Calculated properties

Q: What does PBEsol+SOC give for a vanadium substitutional on aluminum (11-fold site) in Pt2Al3 (P-3m1) (substitution level 1/27)?
A: The density of states within about 0.4 eV of the Fermi level is 0.247 states/eV per atom, the net spin moment of the cell is 1.518 μB, the largest spin moment on one atom is 1.399 μB and the largest orbital moment on one atom, in size is 0.034 μB.

Q: What does r2SCAN+SOC give for neutral V_La (site 1 of 2) in CaLa4Te5 (I4/mmm) (50-atom simulation cell)?
A: The density of states within about 0.4 eV of the Fermi level is 0.522 states/eV per atom.

Q: What does DFT (PBEsol) give for Fr5Br4I(100) (Immm) (7.9-Å-thick slab)?
A: The electron affinity is 1.93 eV.

Task: estimate the DFT-LDA result for the (001) surface of YP5 (yttrium pentaphosphide) (P21/m) (5.2-Å-thick slab).
Answer: work function 4.84 eV

Q: What does HSE06 hybrid DFT give for La2GeMoO8 (I-4)?
A: The calculated widest gap near the Fermi level is 3.919 eV and the calculated gap between filled and empty levels is 3.919 eV.

Q: What does r2SCAN+D3(BJ) give for CuZn2P2O8(001) (P-1) (18.4-Å-thick slab)?
A: The calculated band gap is 1.63 eV.

Task: estimate the r2SCAN meta-GGA result for the (100) surface of CaNiSiGe2 (I4mm) (4.2 Å film).
Answer: work function 4.22 eV

Task: estimate the r2SCAN meta-GGA result for InGa3AlP5 (Imm2) (remark: without LO-TO splitting).
Answer: highest zone-center phonon frequency 453 cm⁻¹

Q: What does PET-MAD-S 1.6 (machine-learned potential) give for In6CPN (P-1)?
A: The bulk modulus is 55 GPa.

Q: What does GW (G0W0@r2SCAN) give for Hf_Ti (site 2 of 2) in Th2S3-type dititanium trioxide (Pnma) (dopant: Hf, 12.5%)?
A: The calculated widest gap near the Fermi level is 1.696 eV.
Experiment gives undoped Ti2O3 (R-3c) a band gap of 0.1 eV.

Task: estimate the HSE06 hybrid DFT result for LaAu4(001) (I4/mmm) (9.7-Å-thick slab).
Answer: density of states within about 0.2 eV of the Fermi level 0.297 states/eV per atom

Q: What does vdW-DF3-opt2 give for Au8Al(100) (C2/m) (17.6-Å-thick slab)?
A: The density of states within about 0.2 eV of the Fermi level is 0.303 states/eV per atom.